Computed values

reaction Ru(acac)* + H* → Ru* + Hacac* on Ru(0001), Hacac: acetylacetone (enol), acac: acetylacetonate by rev-vdW-DF2 (remark: this method puts whole depositions too far uphill) -> reaction energy (each species adsorbed separately) 0.36 eV
MoO3(ads) → MoO2(ads) + O(ads) on the Mo(111) surface by r²SCAN+rVV10//rev-vdW-DF2 (remark: this method puts whole depositions too far uphill) -> reaction energy (each species adsorbed separately) 0.20 eV